Simulation summary

| formula | space group | functional | result |
|---|---|---|---|
| Ti5TaO12 | C2/m | GW (G₀W₀@HSE06) | theoretical band gap with spin-orbit coupling 1.00 eV; distance between the two spins' valence tops 2.91 eV; distance between the two spins' conduction bottoms 0.05 eV; quasiparticle weight at valence top 0.72; quasiparticle weight at conduction bottom 0.75 |
| Ta₅Rh | Cmmm, orthorhombic | DFT-r2SCAN | theoretical band gap with spin-orbit coupling 0.00 eV |
| Ag₅SbTe₄ | C2/m, monoclinic | DFT-HSE06 | theoretical band gap with spin-orbit coupling 0.00 eV |
| Sr2Au4In5 | Immm | DFT-r2SCAN | theoretical band gap with spin-orbit coupling 0.00 eV |
| TaWN | P4/nmm, tetragonal | DFT-HSE06 | theoretical band gap with spin-orbit coupling 0.00 eV |
| La₂Au₂Bi | P4/mbm, tetragonal | r2SCAN+rVV10 | theoretical band gap with spin-orbit coupling 0.00 eV |
| La2Ni2SbAs | P-6m2 | DFT-HSE06 | theoretical band gap with spin-orbit coupling 0.00 eV |
| BaIn6Sn2 | P4/mmm | DFT-r2SCAN | theoretical band gap with spin-orbit coupling 0.00 eV |
| Bi₃AuSe₂ | P3̄m1, trigonal | DFT-HSE06 | theoretical band gap with spin-orbit coupling 0.00 eV |
| Au₄InP₁₀ | R3m, rhombohedral | DFT-r2SCAN | theoretical band gap with spin-orbit coupling 0.00 eV |
| V₆CrSn | Pm3̄, cubic | DFT-r2SCAN | theoretical band gap with spin-orbit coupling 0.00 eV |
| SnP₂ | Cmmm, orthorhombic | DFT-HSE06 | theoretical band gap with spin-orbit coupling 0.00 eV |
| Bi₅MnFe₄O₁₅ | P1, triclinic | DFT-HSE06 | theoretical band gap with spin-orbit coupling 2.68 eV |
| NbPd₄Pt₄ | I4/mmm, tetragonal | DFT-r2SCAN | theoretical band gap with spin-orbit coupling 0.00 eV |
| ScTi2SnN | P4/mmm | DFT-r2SCAN | theoretical band gap with spin-orbit coupling 0.00 eV |
| FePdPt₂ | R3m, rhombohedral | DFT-r2SCAN | theoretical band gap with spin-orbit coupling 0.00 eV |